Computed values

Q: What does DFT-r2SCAN give for MgYPt2 in P4/mmm?
A: The volume is 19 Å3/atom.

Task: estimate the PET-OMat-S (machine-learned potential) result for AuSn2Bi in C2/m.
Answer: highest Γ-point phonon frequency of the simulation cell 114.1 cm-1

Task: estimate the DFT-PBEsol result for RbIrS2 in R-3m.
Answer: elastic stiffness coefficient c13 44.25 GPa, elastic stiffness coefficient c33 91.92 GPa, elastic stiffness coefficient c44 38.87 GPa, ν_VRH 0.261, vL (polycrystal) 4.434 km/s and shear sound speed (polycrystalline) 2.522 km/s

Task: estimate the SOGGA11 result for Ti3CN2 in Cm.
Answer: volume 10 Å3/atom

Task: estimate the HSE12s result for HfPdCuSn in F-43m.
Answer: D(E) averaged from about 0.2 eV below to about 0.2 eV above EF 0.288 states/eV per atom, avg. Fermi velocity vF 8.191 10⁵ m/s, G_VRH 38.50 GPa, E_VRH 106.1 GPa, elastic stiffness coefficient c11 165.0 GPa and elastic stiffness coefficient c12 134.1 GPa

Q: What does GW (G0W0@HSE06) give for PdAg2Br6 in P-31m?
A: The calculated Eg^dir is 1.210 eV.

Q: What does DFT-HSE06 give for 21R-carborundum (uniaxial strain ∥ [1-100]: +3.6%, transverse dimensions constant)?
A: The calculated Eg^dir is 3.825 eV.
When unstrained SiC (cubic, F-43m) is measured, the smallest direct gap is 6.0 eV (300 K).

Q: What does DFT-r2SCAN give for LaPtP in P-6m2?
A: The crystallographic density Dx is 9.517 g cm⁻³, the average nearest-neighbour interatomic distance is 2.692 angstrom, the a-axis lattice constant is 4.230 angstrom, the cell length c is 4.110 angstrom and the ⟨dNN⟩ (La site, 12-fold coordination) is 3.192 angstrom.